Calculated properties

PBEsol predicts that Pt$_4$Si$_3$Ge$_5$ (space group P-43m, #215) (remark: doubtful) has an energy of mixing from PtSi2 and PtGe2 in the Fm-3m structure of 24.96 meV/atom.